Computed values

According to r2SCAN+rVV10, Se2S in P1 (-3.6% biaxial strain in the (001) plane, other dimensions held) has an effective mass of electrons of 0.31 m_0.
According to r2SCAN, InS in Pnnm, no. 58 (uniaxially strained by +3% along [100]) has an effective mass of electrons of 0.42 m_0. In experiments on unstrained InS (orthorhombic, Pnnm), the electron mass is 0.4 m_e.
According to PBEsol, TlLi2BiCl6 in R-3, no. 148 (P = 2 GPa) has an effective mass of electrons of 0.65 m_0.
At the EV93 level, CdH2F4 in Fddd, no. 70 shows an effective mass of electrons of 0.53 m_0.
According to r2SCAN, CdAl2O4 in P21/m, no. 11 (+1% biaxial strain parallel to (001)) has an effective mass of electrons of 0.38 m_0.
According to r2SCAN, Pb5Se4Te in I4/m has an effective mass of electrons of 0.15 m_0.
At the HSE06+D3 level, C14H14Cl2CdN2O in P-1 (remark: doubtful) shows an effective mass of electrons of 3.74 m_0.
At the rVV10 level, C6H14Cl4CoAs2 in P21/c (remark: doubtful) shows an effective mass of electrons of 6.05 m_0.
At the PBEsol level, K4BeAsP in R3m, no. 160 shows an effective mass of electrons of 0.28 m_0.
At the r2SCAN level, Mg3Y2LuN3O3 in C2/m (on the lattice of Mg3LuSc2N3O3) shows an effective mass of electrons of 0.21 m_0.
At the HSE06 level, AuIF6 in Fm-3m shows an effective mass of electrons of 0.56 m_0.
At the r2SCAN level, tetragonal CsAuBr3 perovskite in I4/mmm (-2.4% biaxial strain in the (001) plane, other dimensions held) shows an effective mass of electrons of 0.12 m_0.
According to optB88-vdW, SO3 in P21/c, no. 14 has an effective mass of electrons of 1.33 m_0.
According to GLLB-SC, Mg2Cd2Se3Te in C2 has an effective mass of electrons of 0.19 m_0.
According to PBEsol, CsTlCu2I4 in I222 has an effective mass of electrons of 1.86 m_0.
At the r2SCAN+rVV10 level, rutile SnO2 in P42/mnm, no. 136 (+3% biaxial strain parallel to (100)) shows an effective mass of electrons of 0.19 m_0. In the lab, unstrained SnO2 (P42/mnm) shows an electron mass of 0.3 m_e (density-of-states).